Task: estimate the r2SCAN meta-GGA result for LaSc2Cu2Ga2 (R-3m).
Answer: reflectivity for light of wavelength 450 nm 46 %, reflectivity for light of wavelength 550 nm 50 %, reflectivity for light of wavelength 633 nm 51 % and reflectivity for light of wavelength 650 nm 51 %

Task: estimate the HSE06 hybrid DFT result for tetragonal Ca2Cl2O3Si (I4/m).
Answer: calculated Eg 6.69 eV